surface-fluorinated monoclinic HfO₂(001) bearing 7.6 bridging fluorine atoms per square nanometer, N atom (bonded to H and 2 Si) of intact adsorbed SiMe3(NHSiMe3), coverage 0.95 per nm² by HSE06 ΔSCF on r2SCAN+rVV10 geometries (remark: not checked against measurements; one of several forms of this termination; the surface is metastable, as it has a lower form) → N 1s core-level shift with respect to N with H and 2 Si neighbors in free SiMe3(NHSiMe3) 0.04 eV